Computed values

Q: What does HSE06+D3 give for Sr6TeSe2I6 [C2/m]?
A: The mean distance from Te to its 6 nearest neighbours is 3.305 Å and the mean distance from Se to its 6 nearest neighbours is 3.198 Å.

Task: estimate the DFT (r2SCAN) result for a (100) thin film of WIr3 (~9 Å slab cut parallel to the {0001} planes of the hexagonal parent structure).
Answer: calculated band gap 0.00 eV

Q: What does MS-PBEl give for TiNiSi-type LaPdSn(0 0 1) (15.8 Å slab)?
A: The density of states within about 0.2 eV of the Fermi level is 0.627 states/eV per atom.

Q: What does DFT-LDA give for a sheet of Mn2SSe2 [R-3m] (2 layers)?
A: The work function is 5.27 eV.

Task: estimate the DFT (PBEsol) result for TaCo4Al3(1 0 0) [I4/mmm] (8.2 Å slab).
Answer: work function 4.87 eV

Q: What does hybrid DFT (HSE06) give for ordered Ge0.4Si0.6(0 0 1) [C2/c] (slab thickness 9.3 Å, H-passivated)?
A: The calculated smallest direct gap is 2.520 eV.

Task: estimate the r2SCAN+SOC result for Ga3BN2P2 [P3m1].
Answer: density of states within about 0.2 eV of the Fermi level 0.049 states/eV per atom

Task: estimate the hybrid DFT (HSE06) result for Sc2Fe2CSn2(0 1 0) [C2/m] (5.1 Å slab).
Answer: work function 3.59 eV

Q: What does MS-B86bl give for LiNiSO4F [P-1]?
A: The largest spin moment on one atom is 1.724 μB.

Task: estimate the DFT (r2SCAN) result for ordered Hf0.25Zr0.5Ti0.25N [P-6m2].
Answer: lattice constant a 3.118 Å, lattice constant c 10.76 Å, density 8.518 g/cm³, mean distance to the nearest neighbour 2.233 Å and shortest distance between two atoms 2.196 Å

Q: What does DFT (r2SCAN) give for neutral Ga on the As site (site 1 of 2) in ordered GaAs0.6Sb0.4 [I-4m2] (30-atom cell, μi = μi(pure element))?
A: The formation energy is 2.02 eV.

Task: estimate the DFT (r2SCAN) result for a substitutional Sb impurity at the Ge site (site 2 of 11) in ordered Ge0.6875Si0.3125 [Cm] (doped with 9.09% antimony).
Answer: lattice constant a 26.35 Å, lattice constant b 4.020 Å, lattice constant c 6.894 Å, mean distance from the doped site to its 4 nearest neighbours 2.638 Å and change in volume per atom 3.833 %